formula; method; remark; result
PtTe₂(0001) [P3̄m1] on a SrAs(101̄0) [P6̄2m] substrate; r2SCAN+rVV10; this method failed a lab check: work of separation; work of separation per unit area 0.786 J/m2
Ra(100) [Im3̄m] on a CdO(100) [Fm3̄m] substrate; r2SCAN+rVV10; this method failed a lab check: work of separation; work of separation per unit area 1.11 J/m2
Zr₂Si(001) [I4/mcm] on a TiC(100) [Fm3̄m] substrate; r2SCAN+rVV10; -; "work of separation per unit area 3.68 J/m2; shortest interatomic distance across the interface 1.81 Å; work function of the film minus that of the substrate -0.383 eV"
Pt(100) [Fm3̄m] on a MnAs(101̄0) [P6₃/mmc] substrate; r2SCAN+rVV10; -; "work of separation per unit area 3.36 J/m2; shortest interatomic distance across the interface 2.38 Å; work function of the film minus that of the substrate 0.903 eV"
Al(100) [Fm3̄m] on a CaH₂(011) [Pnma] substrate, fit 3; r2SCAN+rVV10; this method failed a lab check: work of separation; work of separation per unit area 0.844 J/m2
InGaN₂(010) [Pmc2₁] [wurtzite (10-10)] on a WSe₂(0001) [P6₃/mmc] substrate; r2SCAN+rVV10; -; "work of separation per unit area 0.601 J/m2; shortest interatomic distance across the interface 2.88 Å; dipole-induced potential shift at the interface 0.670 eV"
YCu₅(112̄1) [P6/mmm] on a BP(110) [F4̄3m] substrate; r2SCAN+rVV10; this method failed a lab check: work of separation; work of separation per unit area 2.56 J/m2
In(101) [I4/mmm] on a CoSn(0001) [P6/mmm] substrate; r2SCAN+rVV10; -; "work of separation per unit area 2.58 J/m2; shortest interatomic distance across the interface 2.58 Å; work function of the film minus that of the substrate -0.806 eV"
Im-3m Na(110) on I4/mmm TiGa3(101), fit 4; r2SCAN+rVV10; -; "work of separation per unit area 1.30 J/m2; shortest interatomic distance across the interface 2.85 Å; work function of the film minus that of the substrate -1.56 eV"
Al(111) [Fm3̄m] on a PdCoO₂(0001) [R3̄m] substrate; r2SCAN+rVV10; -; "work of separation per unit area 6.12 J/m2; shortest interatomic distance across the interface 2.49 Å; work function of the film minus that of the substrate -0.417 eV"
PaAs₂(001) [P4/nmm] on an Ac(100) [Fm3̄m] substrate; r2SCAN+rVV10; -; "work of separation per unit area 1.69 J/m2; shortest interatomic distance across the interface 3.27 Å; work function of the film minus that of the substrate 1.93 eV"
Pm-3m ScPt(110) on Cmcm HfGe2(021); r2SCAN+rVV10; -; "work of separation per unit area 2.25 J/m2; shortest interatomic distance across the interface 2.47 Å; work function of the film minus that of the substrate -0.989 eV"
Al(100) [Fm3̄m] on a Bi₁₂SiO₂₀(100) [I23] substrate; r2SCAN+rVV10; this method failed a lab check: work of separation; work of separation per unit area 1.92 J/m2
RbSmSe₂(101̄1) [R3̄m] on a Ba₂SnO₄(001) [I4/mmm] substrate; r2SCAN+rVV10; -; "work of separation per unit area 0.341 J/m2; shortest interatomic distance across the interface 2.62 Å; dipole-induced potential shift at the interface -0.279 eV"
Au(111) [Fm3̄m] on a WSe₂(0001) [P6₃/mmc] substrate; r2SCAN+rVV10; this method failed a lab check: work of separation; work of separation per unit area 0.649 J/m2
Na₂HgO₂(110) [I4/mmm] on a PbF₂(110) [Fm3̄m] substrate; r2SCAN+rVV10; -; "work of separation per unit area 0.483 J/m2; shortest interatomic distance across the interface 2.25 Å; dipole-induced potential shift at the interface -0.477 eV"